{"compound": "Y₂Ni₃RuGa₄ intermetallic", "space_group": "P4̄m2, No. 115", "method": "r²SCAN", "Drude plasma frequency [eV]": 4.17, "RMS Fermi velocity [×10⁵ m/s]": 4.69, "ρ_0λ product [×10⁻¹⁶ Ω m²]": 14.2, "smallest principal plasma frequency [eV]": 3.12, "maximum plasma frequency [eV]": 4.60, "product of resistivity and electron mean free path along the most favourable axis [×10⁻¹⁶ Ω m²]": 11.5}